{"formula": "bare monoclinic-phase HfO2 (-111) substrate", "case": "Hf atom (bonded to 3 N and 5 C, and to 2 O of the surface) of intact adsorbed HfCp(NMe2)3, θ = 0.76 nm⁻²", "xc": "HSE06 ΔSCF on r²SCAN+rVV10 geometries", "remark": "its lab check passed, but had no case like this; its calibration, in a metal, may not carry over; less sure for a transition metal in a compound", "Hf 4f7/2 XPS binding energy referred to the vacuum level of the surface before adsorption and calibrated to a single measured peak [eV]": 21.12}